Computed values

crystal & system & functional & remark & surface segregation energy from a substitutional site in bulk Mo, solute left at its as-cleaved site (negative if bound) [eV] \\
\hline
Pb at the Σ5 (210)[001] symmetric tilt grain boundary in bcc Mo & one solute atom per 0.89 nm² & r²SCAN & not checked against measurements & -3.43 \\